formula, system, theory, remark, lower limit of log10 of the uptake rate on Ru(0001) over that on SiOCH (150 °C), upper limit of log10 of the uptake rate on Ru(0001) over that on SiOCH (150 °C)
"bare Ru(0001) vs. methylated amorphous SiO2 standing in for SiOCH, σ(Si-CH3) = 2.8 nm⁻², σ(OH) = 1.4 nm⁻²", "initial uptake of bis(ethylcyclopentadienyl)ruthenium after the inhibitor butanal (100 Pa; a layer with a one-molecule gap in each cell wherever it stays), precursor at 10 Pa", transition-state theory on rev-vdW-DF2//r2SCAN+rVV10 (no better than guessing on published processes), "this method missed its lab check on sticking probabilities; first steps on ideal surfaces, not a film's selectivity; one patch of a glass that a learned potential made; the limits are for a further step that takes 1 s or no time; the slab may have a lower form; this approach missed its lab check on selectivity; uptake on Ru(0001) may be too high; uptake on SiOCH may be too high", 19.0, 22.0